{"compound": "KAl7Si2F30", "space_group": "No. 15", "method": "DFT-r2SCAN", "average volume per atom [Å³/atom]": 11.0}